| Crystal | Space group | Case | Theory | Remark | Result |
|---|---|---|---|---|---|
| GdTaO4 | P21/c | (100) surface | band alignment (HSE06, as a correction to r2SCAN) | about 1.4 eV more on a face of like energy | HSE06 VBO for holes coming from cubic SiC 0.04 eV; min(CBO, VBO) vs. cubic SiC (HSE06, most stable face) 0.04 eV |
| CaAlTaO5 | P21/c | (110) surface, against: SiC | band alignment (HSE06, as a correction to r2SCAN) | about 0.8 eV more on a face of like energy | HSE06 VBO for holes coming from cubic SiC 1.16 eV |